We ran LAK + Landauer transport on Si on the Ni site at the (011) twin boundary in MnP-type NiSi (1.51 at/nm² of solute) (remark: the same calculation in r2SCAN missed its lab check on pure metals' clean boundaries; may not be converged) and found that its specific resistance added to the clean boundary's is -0.050 fΩ m², its specific resistance is 1.84 fΩ m², its mean electron reflection probability is 50.7 % and its Landauer conductance per area is 0.2758 ×10¹⁵ S/m².

When the reaction [C2H3O2]* + Ru(dmbd)(CO)3 → [C2H3O2]Ru(dmbd)(CO)2* + CO (Ru(dmbd)(CO)3 = tricarbonyl(2,3-dimethylbutadiene)ruthenium) at a full inhibitor layer of acetic acid (bound by AcOH → C2H3O2* + ½ H2; 7.6 per nm²), less one molecule per cell, on clean Ru(0001) (cell footprint 1.57 nm²) is calculated with rev-vdW-DF2//r2SCAN+rVV10 (remark: not checked against measurements; from a constrained structure, not a true saddle; the true top may be higher), the transition-state energy (relative to the separated reactants) is 2.24 eV and the activation barrier (from the adsorbed state) is 2.61 eV.